| compound | space group | case | functional | remark | result |
|---|---|---|---|---|---|
| cleavage of the Si–O bond in SiH(CH3)2-OSiH3 (a model cluster for a silylated oxide or low-k dielectric) by aqueous HF2⁻ | - | associative pathway, 3 additional explicit waters, etchant concentration 1 mol/L | ωB97M-V/SMD//B3LYP-D4 | this method missed its lab check; the change with temperature is unreliable | Gibbs free energy barrier at 80 °C (largest rise from the reactants or any preceding minimum) 86.0 kJ mol⁻¹; log10 of the pseudo-first-order Eyring rate constant per bond in s⁻¹ at 80 °C and 1 mol/L etchant 0.2 |
| monoclinic HfO2 | P21/c | W on Hf's site | r²SCAN with HSE06 band edges | spin-orbit coupling matters here, and is left out; less sure for a partly filled d or f shell; a charge may not be stable; the host's gap may be too narrow | transition level ε(3-/4-) measured from the VBM 5.46 eV; transition level ε(3-/4-) measured down from the CBM 0.23 eV |
| unpassivated, adsorbate-free Ge(001) surface, 2×1 | - | reaction Si2H6(g) → Si2H5* + H* (dissociative adsorption; Si2H5 goes to the Ge atom and H to the B atom) at the two atoms of one dimer (bare Ge and bare B), cell cross-section 2.56 nm² parallel to the surface | HSE06-D3(BJ)//r²SCAN+rVV10 | r2SCAN+rVV10 missed its lab check on barriers; a barrierless path may exist; one fragment hasn't reached its own site | activation barrier from the adsorbed state 0.21 eV; transition state energy with respect to the isolated reactants -0.53 eV; Ea,overall (largest energy increase from any state to a later one) 0.21 eV |
| sinoite (disilicon dinitride oxide) | - | B_Si–O_N, charge -1, spin 1/2, about C1 symmetry, nucleus: Si with 1 O at 1.64 Å, 3 N at 1.71 to 1.78 Å and 1 B at 2.27 Å, 2.27 Å from the atom with the most spin | r²SCAN on HSE06 geometries | this charge is never the stable one; the isotropic part lacks core polarization | ²⁹Si isotropic hf coupling (Axx + Ayy + Azz)/3 -9.95 MHz; axial component b of the ²⁹Si hyperfine tensor (A∥ = a + 2b) -11.8 MHz |
| gallium zinc oxide (amorphous, 5 Ga per 1 Zn) | - | O atom (bonded to 3 Ga; 2.75 Å from the defect) at an O vacancy with one H 2.2 Å away (charge -1; as H on metal; the missing O was bonded to 2 Ga and 1 Zn; the metals nearest to the vacant site are Ga at 1.6 Å, Ga at 1.7 Å, Zn at 2.4 Å, Ga at 3.0 Å and Ga at 3.1 Å) | HSE06 on r²SCAN geometries | such values missed their lab check; a learned potential made the glass; metals trap two of the electrons | ¹⁷O quadrupole coupling C_Q (eQV_zz/h) 6.32 MHz |
| hydroxylated α-cristobalite SiO2(101) (single silanols, 4.9 OH/nm²) | - | band of the C-C stretch of CH bonded to two C and Hf (the lower in wavenumber of 2 such; 2 modes per cell) at the reacting site before the step O-Hf(C5H5)2Cl* + H2O → O-Hf(C5H5)2(OH)* + HCl (earlier: HfCp2Cl2 binds at O-H and loses Cl as HCl), cell covering 1.6 square nanometres | rev-vdW-DF2 | - | average interatomic distance in the bonds that stretch 1.421 Å |
| β2(2×4) reconstruction of otherwise bare GaAs(001) | - | reaction SH* → S* + H* (decomposition of an adsorbed fragment; the group's H moves to a surface As atom that is three or more bonds from its site, and its S atom bonds to a surface Ga atom that is two bonds from its site) at a threefold atom at the trench's edge and the dimer atom that it bears (Ga-SH and As-H), cell cross-section 2.55 nm² parallel to the surface | HSE06-D3(BJ)//r²SCAN+rVV10 | not checked against measurements | energy change of the reaction 0.70 eV |
| monoclinic zirconia | - | Os_Zr defect, charge +3, spin 1/2, about C1 symmetry, nucleus: Zr with 7 O at 2.04 to 2.30 Å, 3.48 Å from the atom with the most spin | PBEsol on HSE06 geometries | not checked against measurements | CQ(⁹¹Zr) -35.6 MHz |